HSE06+D3(BJ) run on NbZnI4 (C2/m, No. 12) finished: formation energy from the elements = -0.66 eV atom⁻¹
r2SCAN run on WPt2Ni (I4/mmm, No. 139) finished: formation energy from the elements = -0.24 eV atom⁻¹
MS0 run on Zr2RhGe (P2_1/m, No. 11) finished: formation energy from the elements = -0.88 eV atom⁻¹
vdW-DF-cx run on Ba3Sn2S7 (I4/mmm, No. 139) (remark: doubtful: it includes the strain energy of another functional's geometry) finished: formation energy from the elements = -1.40 eV atom⁻¹
SCAN run on CaNiGeH (P4/nmm, No. 129) (remark: doubtful: it includes the strain energy of another functional's geometry) finished: formation energy from the elements = -0.61 eV atom⁻¹
PBEsol run on CsVN2 (Fd-3m) finished: formation energy from the elements = -0.86 eV atom⁻¹
vdW-DF-C09 run on TiAg2 (P4/nmm, No. 129) finished: formation energy from the elements = -0.05 eV atom⁻¹
rSCAN run on LiMgSeCl (R3m, No. 160) (remark: doubtful: it includes the strain energy of another functional's geometry) finished: formation energy from the elements = -1.71 eV atom⁻¹
r2SCAN run on CaSn4 (I4/mmm) finished: formation energy from the elements = -0.08 eV atom⁻¹
HSE06 run on VC (Cmcm) (remark: doubtful: it relaxed to a cell whose proportions differ from the given one's by over 8%) finished: formation energy from the elements = -0.08 eV atom⁻¹; vs measured: VC (fcc metal sublattice, Fm-3m): formation enthalpy = -100 kJ/mol (298 K)
r2SCAN run on ZrCoGe2Si2 (R3m, No. 160) finished: formation energy from the elements = -0.32 eV atom⁻¹
AM05 run on Zn3Ge5 (R-3m) (remark: doubtful: it includes the strain energy of another functional's geometry) finished: formation energy from the elements = 0.23 eV atom⁻¹
SG4 run on MgZr2Zn (P4/mmm, No. 123) finished: formation energy from the elements = -0.07 eV atom⁻¹
LDA run on Ga2AlB2P5 (Cm, No. 8) finished: formation energy from the elements = -0.31 eV atom⁻¹
LDA run on Zr3HfCu2 (P4/mmm, No. 123) finished: formation energy from the elements = -0.10 eV atom⁻¹
HSE06 run on CdMgZnSSe2 (Cc, No. 9) finished: formation energy from the elements = -1.04 eV atom⁻¹